Simulation summary

[harmonic transition-state theory on optB88-vdW//rev-vdW-DF2] CH₂C_ads → CH₂_ads + C_ads on Ni₂Si(100) (δ phase, Ni surface termination, Miller indices for b < a < c) (remark: the same calculation in rev-vdW-DF2 missed its lab check on barriers): log10 of the forward rate constant in s⁻¹ (200 °C) = -4.6, log10 of the forward rate constant in s⁻¹ (300 °C) = -1.6, log10 of the forward rate constant in s⁻¹ (400 °C) = 0.5, log10 of the backward rate constant in s⁻¹ (300 °C, per site at unit coverages) = 8.3
[PBE0-D3(BJ)//ωB97X-D3(BJ)] loss of neutral O₂CH on electron ionization of gas-phase In(O₂CH) to leave In⁺ and 2 free electrons (remark: not checked against measurements): thermochemical threshold energy at 0 K = 10.12 eV
[LDA on rescaled PBEsol geometries] NiSi₂, B step edge (close-packed, triangular microfacet) on the (111) face, fluorite structure, unreconstructed, full Si-Ni-Si trilayer termination, stoichiometric single-layer step on vicinal (221), terrace width 11.0 Å, most stable edge in PBEsol at midpoint chemical potentials, lowest-coordinated edge atom 6-fold Ni (remark: such dipoles came out smaller than the few measured ones): step dipole moment per period (positive if it lowers the work function) = -0.167 D
[scalar-relativistic r2SCAN] Ne + La system (two neutral atoms in free space), most stable electronic state found: highest occupied orbital energy (1.8 Å apart) = -3.10 eV, highest occupied orbital energy (2 Å apart) = -2.69 eV, highest occupied orbital energy (2.2 Å apart) = -2.87 eV, highest occupied orbital energy (2.4 Å apart) = -3.01 eV, highest occupied orbital energy (2.6 Å apart) = -3.12 eV, highest occupied orbital energy (2.8 Å apart) = -2.79 eV
[r2SCAN+rVV10] non-polar orthorhombic (Pbcn) Hf0.5Zr0.5O2 with Sn on 18.8% of the cation sites, stress-free, one quasi-random Hf13Zr13Sn6O64 cell: effective coordination number of O = 2.9, mean bond length of O = 2.084 Å
[one-shot HSE06 on r2SCAN+rVV10 orbitals and geometries] a free-standing (001) film of 6 cation layers cut from polar orthorhombic (Pca21) Hf0.5Zr0.5O2, polar axis c, Hf and Zr in alternate planes, with 2 × (F⁻ added on the positive face and O replaced by F on the negative face) per 26 Å² cell, faces named by its polarization as cut (remark: not checked against measurements; the film left that phase as it relaxed, and what it became depends on the search): excess energy per surface area (mean of both faces, relative to the crystal and free HF and H2O at 0 K) = -0.293 J/m², energy relative to the bulk monoclinic (P21/c) phase and free HF and H2O at 0 K = -13.9 meV per cation
[r2SCAN] amorphous InGaZnO4 of low density (4.75 g/cm³), O atom (bonded to 2 In and 1 Ga; 3.30 Å from the defect) at an O vacancy holding two H (charge +2; as one H on metal and a hydroxyl; the missing O was bonded to 2 In, 1 Ga and 1 Zn; nearest metals Ga at 1.9 Å, In at 2.2 Å, In at 2.6 Å, Zn at 2.6 Å and Zn at 3.5 Å) (remark: not checked against measurements; a learned potential made the glass; without the cell's charged background, about 0.2 eV higher per unit of positive charge; with the core hole its sign may differ): initial-state O 1s binding-energy shift (relative to its element's mean in the defect-free film) = -0.35 eV, initial-state O 1s binding-energy shift (relative to the same atom without the defect) = 0.10 eV
[RPBE] substitutional Cl on Rh sites at the RhAl(110)/O-terminated α-quartz SiO₂(0001) coincidence interface, interfacial solute density of one atom per 1.25 nm², 10:6 surface cells in coincidence at 0°, SiO₂ side strained by 0.9% and -1.1% (remark: not checked against measurements; an idealized interface, with no sites tried inside the SiO2; the partner has distorted; the solute relaxes over 1 Å off that site): segregation energy from a substitutional site in bulk RhAl (negative if bound) (most stable site) = -5.45 eV
[PBE0-D3(BJ)] gas-phase reaction InMe2Cl + H2O → InMeCl(OH) + CH4: magnitude of the transition state's imaginary frequency = 1402 cm-1, O-H distance in the transition state (breaking bond) = 1.254 Å, In-C distance in the transition state (breaking bond) = 2.396 Å, C-H distance in the transition state (forming bond) = 1.408 Å, In-O distance in the transition state (forming bond) = 2.157 Å
[rev-vdW-DF2] atomic phosphorus adsorbed as a layer on Co/Si-terminated CoSi₂(110), A = 1.21 nm² (remark: the surface itself rearranges): work function (16.5 per nm²) = 4.82 eV, mean Bader charge per adsorbate (16.5 per nm²) = -0.20 e
[r2SCAN + harmonic transition-state theory] As dangling bond backed by one As atom, one Ga atom and one In atom near the Al₂O₃ interface with the As-terminated (001) face of In₀.₅Ga₀.₅As, 1.4 Å into the In0.5Ga0.5As from interface 2, the lower As-terminated (001) face of In0.5Ga0.5As against Al2O3, total charge 0, reaction: As-H → bare As + H in a nearby bond (remark: one path at one site in one model; the bonds that change differ from those named; the reactants have a lower arrangement; only H's modes are counted; no tunnelling; not checked against measurements): kinetic isotope effect on the forward rate, hydrogen over deuterium (at 125 °C) = 2.2, kinetic isotope effect on the forward rate, hydrogen over deuterium (at 400 °C) = 1.7
[r2SCAN molecular dynamics] Al₂O₃, primary knock-on aluminum atom, corundum structure, PKA coordinated by 6 O, 190-atom supercell at 0 K, recoil direction [1 -0.1 -0.9 0.02], 42° from the direction to a bonded neighbor, impact parameter 0.5 Å with the Al atom 2.8 Å ahead, single trajectory, PKA energy 88.7 eV: potential energy over the perfect crystal's (at 406.73 fs) = 17.89 eV
[PBEsol] RuAl (Pm-3m), vacancies created by randomly removing Al atoms, Al-site fraction 24%, overall site fraction 11.8/100: root-mean-square displacement of the atoms from their lattice sites = 0.27 Å, largest principal strain against the perfect crystal at equal volume (in any cell, uncertain by up to 2 points) = 0.8 %
[ωB97M-V//ωB97X-D3(BJ)] loss of neutral SH from Al(SH)₂⁻ to form Al(SH)⁻ in the gas phase (remark: not checked against measurements): dissociation energy at 0 K = 4.04 eV
[RPBE//rev-vdW-DF2] cyclo[C(C)CCHCHCH]* → CCHCHCHCC* on Rh(211) (remark: not checked against measurements): reaction energy (each species adsorbed separately) = -0.54 eV
[transition-state theory on HSE06-D3(BJ)//r2SCAN+rVV10] hydroxylated (-111) surface of monoclinic ZrO₂, with 4.5 bridging OH groups per nm², reaction O-H* + HfCp(OMe)3 → O-Hf(C5H5)(OMe)2* + MeOH (HfCp(OMe)3 = (cyclopentadienyl)trimethoxohafnium), in-plane cell area 1.33 nm², pressure of the gas 10 Pa (remark: r2SCAN+rVV10 missed its lab check on sticking probabilities; a lower path may exist; includes a rearrangement of the surface; with estimated vibrations): log10 of the rate constant of the reaction from the adsorbed state in s⁻¹ (250 °C) = 1.6